Calculated properties

Within PBEsol, GaAlO3 [No. 167] is found to have a formation enthalpy of -2.42 eV atom⁻¹.
Within PBEsol, the (10-10) surface of HgSe [P3221] (8.7 Å film) is found to have an ionisation energy of 5.62 eV. Measurements on HgSe (F-43m) find an ionisation energy of 5.8 eV (photoelectric threshold).
Within r2SCANh, Sb_Ge (site 1 of 2) in ScGe2NbO8 [No. 82] (1 in 4) is found to have a calculated widest gap in the density of states around E_F of 2.501 eV and a calculated highest occupied to lowest unoccupied eigenvalue gap of 0.000 eV.
Within PBEsol, a neutral Ge vacancy in rutile GeO2 [P42/mnm] (24-atom cell) (remark: doubtful: the moment doesn't fit the electron count, so bands are partly filled on this k-mesh) is found to have a M_tot per cell of 3.657 μ_B and a maximum spin magnetic moment on a single atom of 0.494 μ_B.
The (001) surface of W2MoSi6 [C222] (6.6 Å film) was studied in PBE, where its E_vac − E_F equals 4.34 eV.
Within RPBE, PNbO4 [Cmmm] is found to have a calculated band gap of 0.00 eV.
Within rev-vdW-DF2, V_W⁰ in WS2 [No. 194] (24-atom cell, S-rich) is found to have a ΔE_f of 3.17 eV.
V_O⁰ (site 1 of 2) in Hg2SO4 [No. 13] (28-atom cell, from the pure elements) was studied in rev-vdW-DF2, where its ΔE_f equals 2.36 eV.
A (1 1 0)-oriented surface of Al (8.5 Å film) was studied in PBEsol, where its E_vac − E_F equals 3.95 eV. Experimentally, it has a work function of 4.17 eV (single crystal, (110) face, photoelectric threshold).
Hf5Zr2N7 [No. 71] was studied in PBE, where its density of states within about 0.4 eV of the Fermi energy equals 0.309 states/eV per atom.
Within PBEsol, Fe5Ni2 [No. 12] is found to have a magnetic moment per atom of 1.86 μ_B/atom.
V_Mo⁰ in PtMoSe3Te [No. 156] (24-atom cell) was studied in SCAN, where its density of states within about 0.4 eV of the Fermi energy equals 0.666 states/eV per atom.